An inhibitor layer of butanal (bound by butanal + H* → C4H9O*) on β-Si$_3$N$_4$(0001) with mixed OH/NH termination (6.0 and 6.0 groups per nm², respectively) (simulation cell cross-section 1.50 nm²) was studied in optB88-vdW//r2SCAN+rVV10 (remark: r2SCAN+rVV10 missed its lab check on layers' densities and losses; the slab has a lower form; this layer may not form), where its reaction energy per added molecule from 0 to 0.7 per nm² equals -0.87 eV, its reaction energy per added molecule from 0.7 to 1.3 per nm² equals -0.90 eV, its reaction energy per added molecule from 1.3 to 2 per nm² equals -0.94 eV, its reaction energy per added molecule from 2 to 2.7 per nm² equals -0.74 eV, its reaction energy per added molecule from 2.7 to 3.3 per nm² equals -0.62 eV and its reaction energy per added molecule from 3.3 to 4 per nm² equals -0.52 eV.
Within rev-vdW-DF2, *CH$_3$C(CH$_2$)NCCH$_2$ → *CH$_3$C(CH)NCCH$_2$ + *H on CoSi$_2$(111) (Si-terminated) is found to have a breaking C-H bond distance at the TS of 1.68 Å, a TS imaginary mode frequency with a frozen slab (absolute value) of 611 cm⁻¹, a q$_{Bader}$(ads) at the TS of -2.10 e and a zero-point vibrational energy correction to the forward reaction barrier of -0.16 eV.
Within HSE06-D3(BJ)//r2SCAN+rVV10, the reaction [C2H5O]* + MoO2Cl2 → Cl* + [C2H5O]MoO2Cl at a full inhibitor layer of ethanol (bound by EtOH + OH* → C2H5O* + H2O; 5.9 per nm²) on a-HfO$_2$ with a surface OH coverage of 6.7 per nm² (simulation cell cross-section 1.19 nm²) (remark: not checked against measurements; one patch of a glass that a learned potential made) is found to have an overall reaction energy, separated reactants to separated products of -0.32 eV.
Within rev-vdW-DF2, the reaction Al(C2H5)3Br* → Al(C2H5)2Br* + C2H5* on Al-terminated Al3Ta(110) (remark: this method missed its lab check; only an estimate, as no saddle converged) is found to have an E$_{TS}$ − E$_{IS}$, with the adsorbed reactant as initial state of 0.41 eV.